{"compound": "Ag2Cu3", "space_group": "P4/mmm", "system": "(110) surface, 7.9 Å film", "method": "EAM (force field)", "E_surf [J m⁻²]": 1.1}
{"compound": "W3Cr", "space_group": "Fm-3m", "system": "(110) surface, 6.5 Å film", "method": "SevenNet-l3i5 (machine-learned potential)", "E_surf [J m⁻²]": 3.6}
{"compound": "InMnF3(100) surface", "space_group": "C2/m", "system": "21.6 Å film", "method": "HSE", "remark": "not the ground state", "E_surf [J m⁻²]": 0.2}
{"compound": "double perovskite SFRO(100) surface", "space_group": "I4/m", "system": "11.0 Å film", "method": "r²SCAN+rVV10", "remark": "doubtful: it includes the strain energy of another functional's geometry", "E_surf [J m⁻²]": 1.5}